Calculated properties

Cs₂NaErCl₆ (No. 225), point defect Sc_Er, 1/4 substitution
functional: r2SCAN
spin polarization around the Fermi energy: -100 %
total spin moment ms of the cell: 9 μB
largest atomic spin magnetic moment: 2.918 μB

CsCl-type VRu, point defect Mn_V, doped with 6.25% manganese
functional: r2SCAN
spin polarization around the Fermi energy: 56.02 %
total spin moment ms of the cell: 15.27 μB
largest atomic spin magnetic moment: 3.884 μB

EuHg₃, thin film exposing the (0001) face, around 8 Å in thickness
functional: PBEsol
remark: not the ground state
spin polarization around the Fermi energy: 32.51 %
largest atomic spin magnetic moment: 6.933 μB

TiNb₂Mn₃(110) surface (No. 123), thickness t = 4.2 Å
functional: PBEsol
remark: doubtful
spin polarization around the Fermi energy: -27.75 %

YbCoIn₅ (No. 123), point defect Coᵢ⁰, 28-atom supercell
functional: r2SCAN
spin polarization around the Fermi energy: -4.30 %
largest atomic spin magnetic moment: 1.677 μB

PdNi₄Cu₄(001) surface (No. 139), thickness t = 7.1 Å
functional: HSE06
remark: doubtful
spin polarization around the Fermi energy: 1.73 %

NpAsS(100) surface (No. 129), thickness t = 7.6 Å
functional: PBEsol
spin polarization around the Fermi energy: 88.39 %
largest atomic spin magnetic moment: 3.360 μB

L12 TiPt₃ (No. 221), point defect Co_Ti, 1/8 substitution
functional: HSE06
spin polarization around the Fermi energy: -1.50 %
total spin moment ms of the cell: 3.131 μB
largest atomic spin magnetic moment: 2.632 μB

Fe₈Si(101) surface (No. 139), thickness t = 12.5 Å
functional: r2SCAN
spin polarization around the Fermi energy: -44.39 %
largest atomic spin magnetic moment: 3.050 μB

CuNi₂GeO₆ (No. 146), point defect V_Ni⁰ (site 1 of 2), 40-atom supercell
functional: PBEsol
remark: doubtful: the cells may be in different spin or electronic states, so their differences needn't come from the stated change
spin polarization around the Fermi energy: -26.72 %
total spin moment ms of the cell: 4.627 μB

Pt₂NiCu₅(11-20) surface (No. 160), thickness t = 6.6 Å
functional: optB88-vdW
remark: doubtful
spin polarization around the Fermi energy: -33.17 %

Fe₂Pd₈Sb(100) surface (No. 12), thickness t = 6.7 Å
functional: r2SCAN
remark: doubtful
spin polarization around the Fermi energy: -45.81 %

barium chromate(V) (No. 166)
functional: r2SCAN
spin polarization around the Fermi energy: 100 %
largest atomic spin magnetic moment: 0.851 μB

cubic perovskite strontium ferrate(IV), point defect Cd_Fe, 1/7 substitution
functional: r2SCAN
remark: doubtful
spin polarization around the Fermi energy: 58.66 %

NbMoCo₄ (No. 187), point defect Ir_Co (site 2 of 3), 1/24 substitution
functional: BEEF-vdW
spin polarization around the Fermi energy: -15.78 %
total spin moment ms of the cell: 26.71 μB
largest atomic spin magnetic moment: 1.354 μB

CrCu₈(001) surface (No. 139), thickness t = 5.4 Å
functional: r2SCAN
spin polarization around the Fermi energy: 4.17 %
largest atomic spin magnetic moment: 3.933 μB